First-principles data

With DFT-r2SCAN, we obtain for an O atom (bonded to 3 In and 1 Zn; 3.40 Å from the defect) at an O vacancy with one H 3.5 Å away (charge -1; as H on metal; the missing O was bonded to 2 In and 1 Ga; the metals nearest to the vacant site are In at 1.7 Å, In at 1.8 Å, In at 2.1 Å, In at 3.0 Å and In at 3.6 Å) in amorphous In-Ga-Zn oxide (In:Ga:Zn = 4:1:1) (remark: such values missed their lab check; a learned potential made the glass; it may ionize in a larger cell; metals trap two of the electrons, and in HSE06 such forms are almost never as stable as charge +1) an electric quadrupole coupling constant C_Q of the O-17 nucleus of 1.16 MHz and an EFG asymmetry parameter η of 0.48.

Calculations on an O atom (bonded to 1 Ga and 2 Zn; 2.68 Å from the defect) at interstitial H (charge -1; as H on metal; nearest metals Zn at 1.6 Å, Ga at 2.6 Å, Zn at 2.7 Å, Zn at 3.0 Å and Ga at 3.0 Å) in amorphous Ga-Zn oxide (Ga:Zn = 1:5) with HSE06 on r2SCAN geometries (remark: such values missed their lab check; a learned potential made the glass; usually not the lowest form at this charge; includes a lasting rearrangement of the glass) yield an electric quadrupole coupling constant C_Q of the O-17 nucleus of 5.21 MHz.